Cu3ZrS4 in #215, -0.5% biaxial strain in the (001) plane; DFT (r2SCAN); crystallographic density Dx: 4.026 g cm⁻³; average nearest-neighbor distance: 2.395 angstrom; distance from copper to the closest atom in its first coordination shell: 2.395 angstrom; distance from Cu to its farthest first-shell neighbor: 2.396 angstrom; strain perpendicular to the (001) plane: 0.150 %
Al6Se5S in P3m1; r2SCAN+D3(BJ); crystallographic density Dx: 3.354 g cm⁻³; average nearest-neighbor distance: 2.419 angstrom; unit-cell parameter a: 3.709 angstrom; unit cell dimension c: 24.47 angstrom; Al-site bond length averaged over the 4 nearest neighbours: 2.457 angstrom
Rh12V3Nb in #229; DFT (r2SCAN); crystallographic density Dx: 11.17 g cm⁻³; average nearest-neighbor distance: 2.666 angstrom; unit-cell parameter a: 7.606 angstrom; Nb-site bond length averaged over the 12 nearest neighbours: 2.716 angstrom
ZrHf2SiO8 in #35; DFT (r2SCAN); crystallographic density Dx: 7.419 g cm⁻³; average nearest-neighbor distance: 1.917 angstrom; unit-cell parameter a: 6.605 angstrom; unit-cell parameter b: 6.605 angstrom; unit cell dimension c: 6.200 angstrom; Zr-site bond length averaged over the 6 nearest neighbours: 2.090 angstrom
Zn3NiGd2 in #25; DFT-PBEsol; crystallographic density Dx: 8.332 g cm⁻³; average nearest-neighbor distance: 2.633 angstrom; unit-cell parameter a: 3.493 angstrom; unit-cell parameter b: 4.331 angstrom; unit cell dimension c: 7.500 angstrom; Gd-site bond length averaged over the 12 nearest neighbours: 3.053 angstrom
Sc2SnSe4 in #166; r2SCAN+rVV10; crystallographic density Dx: 4.939 g cm⁻³; average nearest-neighbor distance: 2.743 angstrom; unit-cell parameter a: 3.958 angstrom; Sc-site bond length averaged over the 6 nearest neighbours: 2.749 angstrom
ZrPbN2 in #166; DFT (r2SCAN); crystallographic density Dx: 9.146 g cm⁻³; average nearest-neighbor distance: 2.366 angstrom; unit-cell parameter a: 3.360 angstrom; unit cell dimension c: 18.18 angstrom; Pb-site bond length averaged over the 6 nearest neighbours: 2.706 angstrom
LiKRbSb in #187; DFT (r2SCAN); crystallographic density Dx: 2.892 g cm⁻³; average nearest-neighbor distance: 3.351 angstrom; unit-cell parameter a: 5.338 angstrom; unit cell dimension c: 11.78 angstrom; Li-site bond length averaged over the 3 nearest neighbours: 3.082 angstrom
Co2Ni2AlSn in Pmc21; DFT-PBEsol; crystallographic density Dx: 8.591 g cm⁻³; average nearest-neighbor distance: 2.449 angstrom; unit-cell parameter a: 3.837 angstrom; unit-cell parameter b: 7.564 angstrom; unit cell dimension c: 5.075 angstrom; Al-site bond length averaged over the 10 nearest neighbours: 2.517 angstrom
CoW2Ta in #225; DFT-PBEsol (remark: not the ground state); crystallographic density Dx: 16.95 g cm⁻³; average nearest-neighbor distance: 2.684 angstrom; unit-cell parameter a: 6.198 angstrom; Co-site bond length averaged over the 8 nearest neighbours: 2.684 angstrom
Cu5NiRh in #8; DFT-PBEsol; crystallographic density Dx: 9.835 g cm⁻³; average nearest-neighbor distance: 2.490 angstrom; unit-cell parameter a: 8.430 angstrom; unit-cell parameter b: 2.547 angstrom; unit cell dimension c: 7.568 angstrom; angle β between the conventional lattice vectors a and c: 95.09 deg
ReWNb2S8 in #38; r2SCAN+rVV10; crystallographic density Dx: 6.098 g cm⁻³; average nearest-neighbor distance: 2.414 angstrom; unit-cell parameter a: 12.17 angstrom; unit-cell parameter b: 6.497 angstrom; unit cell dimension c: 11.19 angstrom
Pt3Al in Pm-3m, -0.8% biaxial strain in the (110) plane; DFT (r2SCAN); crystallographic density Dx: 17.41 g cm⁻³; average nearest-neighbor distance: 2.729 angstrom; distance from platinum to the closest atom in its first coordination shell: 2.729 angstrom; distance from Pt to its farthest first-shell neighbor: 2.772 angstrom; strain perpendicular to the (110) plane: 0.737 % [experiment: unstrained Pt3Al (phase not stated): density 17.453 g/cm³ (X-ray)]
Hf5Sc2N3 in R-3m; DFT (r2SCAN); crystallographic density Dx: 10.44 g cm⁻³; average nearest-neighbor distance: 2.440 angstrom; unit-cell parameter a: 3.209 angstrom; unit cell dimension c: 54.82 angstrom; Sc-site bond length averaged over the 12 nearest neighbours: 3.209 angstrom
ZnHgCd2S4 in #8; DFT (r2SCAN); crystallographic density Dx: 5.350 g cm⁻³; average nearest-neighbor distance: 2.431 angstrom; unit-cell parameter a: 13.34 angstrom; unit-cell parameter b: 8.158 angstrom; unit cell dimension c: 9.698 angstrom; angle β between the conventional lattice vectors a and c: 133.3 deg
Cs2NaScCl6 in P4/mmm, P4/mmm order with 67% unlike pairs; hybrid DFT (HSE06); crystallographic density Dx: 3.014 g cm⁻³; average nearest-neighbor distance: 2.760 angstrom
Li3AgSc4Se8 in P-3m1; DFT-PBEsol; crystallographic density Dx: 4.830 g cm⁻³; average nearest-neighbor distance: 2.703 angstrom; unit-cell parameter a: 7.593 angstrom; unit cell dimension c: 6.474 angstrom; Sc-site bond length averaged over the 6 nearest neighbours: 2.691 angstrom
TiRh3 in Pm-3m, +1.2% biaxial strain in the (110) plane; DFT (r2SCAN); crystallographic density Dx: 10.41 g cm⁻³; average nearest-neighbor distance: 2.685 angstrom; distance from titanium to the closest atom in its first coordination shell: 2.685 angstrom; distance from Ti to its farthest first-shell neighbor: 2.737 angstrom; strain perpendicular to the (110) plane: -0.732 % [experiment: unstrained TiRh3 (Pm-3m): density 10.51 g/cm³]
CaMg5GaSn in C2/c; DFT (r2SCAN); crystallographic density Dx: 2.983 g cm⁻³; average nearest-neighbor distance: 2.858 angstrom; unit-cell parameter a: 9.516 angstrom; unit-cell parameter b: 10.50 angstrom; unit cell dimension c: 8.831 angstrom; angle β between the conventional lattice vectors a and c: 117.9 deg
CoAg4 in #72; DFT-PBEsol; crystallographic density Dx: 10.28 g cm⁻³; average nearest-neighbor distance: 2.587 angstrom; unit-cell parameter a: 5.451 angstrom; unit-cell parameter b: 12.45 angstrom; unit cell dimension c: 4.672 angstrom; Ag-site bond length averaged over the 2 nearest neighbours: 2.650 angstrom
SnHgSTe in #119; DFT (r2SCAN); crystallographic density Dx: 7.512 g cm⁻³; average nearest-neighbor distance: 2.817 angstrom; unit-cell parameter a: 5.992 angstrom; unit cell dimension c: 11.80 angstrom; Hg-site bond length averaged over the 6 nearest neighbours: 2.983 angstrom
Pd5Si in #65; DFT (r2SCAN); crystallographic density Dx: 10.50 g cm⁻³; average nearest-neighbor distance: 2.523 angstrom; unit-cell parameter a: 2.922 angstrom; unit-cell parameter b: 13.48 angstrom; unit cell dimension c: 4.498 angstrom; Pd-site bond length averaged over the 12 nearest neighbours: 2.811 angstrom [experiment: Pd5Si (monoclinic, P21): density 10.76 g/cm³ (calculated from X-ray cell)]
Ga8PtCo in #65; DFT (r2SCAN); crystallographic density Dx: 7.631 g cm⁻³; average nearest-neighbor distance: 2.425 angstrom; unit-cell parameter a: 5.684 angstrom; unit-cell parameter b: 10.99 angstrom; unit cell dimension c: 5.654 angstrom; Ga-site bond length averaged over the 2 nearest neighbours: 2.483 angstrom
CuRu7 in #225; DFT (r2SCAN); crystallographic density Dx: 11.91 g cm⁻³; average nearest-neighbor distance: 2.669 angstrom; unit-cell parameter a: 7.548 angstrom; Ru-site bond length averaged over the 12 nearest neighbours: 2.669 angstrom